DFT results

crystal; case; theory; remark; result
As dangling bond (backed by two Ga and one As) with added F near the interface of Al2O3 on As-terminated GaAs(001); 1.2 Å into the GaAs from interface 2, the lower As-terminated (001) face of GaAs against Al2O3; HISS; "one site in one model; a metastable level in HSE06; a lower structure may be missing; the passivant doesn't stay bonded at the defect; the defect moves or rebonds away from this site; its depth differs with its charge; the same calculation in HSE06 missed its lab check"; (-1/-2) charge transition level above the VBM of GaAs 0.03 eV
interstitial H in the near-interface region of the HfO2/Ga-terminated GaAs(001) system; 5.4 Å into the GaAs from interface 2, the lower cation-terminated (001) face of GaAs against HfO2, bonded to 1 As + 1 Ga at charge +1, bonded to 1 Ga at charge -1; HSE06 hybrid DFT; "one site in one model; a metastable level; its depth differs with its charge; this method missed its lab check"; "(0/-1) charge transition level above the VBM of GaAs 0.46 eV; E_CBM(GaAs) − ε(0/-1) 0.79 eV; E_t − E_v (0/-1), a-HfO2 2.68 eV; E_c − E(0/-1), amorphous HfO2 2.88 eV"